- amorphous oxide of Ga and Zn in the atomic ratio 5:1, Ga atom (bonded to 5 O; 4.00 Å from the defect) at interstitial H (charge +1; as a hydroxyl; nearest metals Ga at 2.4 Å, Zn at 2.6 Å, Ga at 2.6 Å, Zn at 3.1 Å and Ga at 3.1 Å): HSE06 on r2SCAN geometries (remark: such values missed their lab check; a learned potential made the glass; includes a lasting rearrangement of the glass) quadrupole coupling C_Q of ⁷¹Ga 14.1 MHz
- amorphous oxide of Ga and Zn in the atomic ratio 2:1, Ga atom (bonded to 4 O at 1.81 to 1.94 Å) (the lower in coupling of 2 such), pristine, quenched model 7: HSE06 on r2SCAN geometries (remark: such values missed their lab check; a learned potential made the glass) quadrupole coupling C_Q of ⁷¹Ga 19.3 MHz